tetragonal SnPbSi2Ge4 (I-4) by PBEsol -> SnSi3Ge4–SnPb3Ge4 mixing energy (I-42m endmembers as reference) 6.677 meV per atom